Computed values

Q: What does LDA+U give for LiAg3TiSe4 (space group P-43m, #215)?
A: The ε(0) is 11.

Task: estimate the DFT (PBEsol) result for BaBi2O6 (space group P-31m, #162).
Answer: ε(0) 12

Q: What does DFT (PBEsol) give for CaRhO6Cl (space group P312, #149) (remark: doubtful)?
A: The ε(0) is 20.

Q: What does DFT (PBEsol) give for KTlH2F4 (space group I422, #97)?
A: The ε(0) is 14.